[rev-vdW-DF2] AlH2(ads) → AlH(ads) + H(ads) on Al3Sc(111) with mixed Al/Sc termination (remark: this method missed its lab check): activation energy from the adsorbed reactant = 0.48 eV